{"compound": "Zr6Ti7B16", "space_group": "P-3m1", "method": "r2SCAN", "volume [Å³ per atom]": 11.2}